First-principles data

When ordered Zr₀.₅Ti₀.₅O₂ (space group I4₁/a, tetragonal) is calculated with HSE (remark: doubtful: it includes the strain energy of another functional's geometry), the mixing energy relative to ZrO₂ and TiO₂ in the P42/nmc structure is -67.12 meV atom⁻¹.
We ran r²SCAN on ordered Zr₀.₇₅Ti₀.₂₅O₂ (space group I4̄2m, tetragonal) and found that its mixing energy relative to ZrO₂ and TiO₂ in the P42/nmc structure is -28.44 meV atom⁻¹.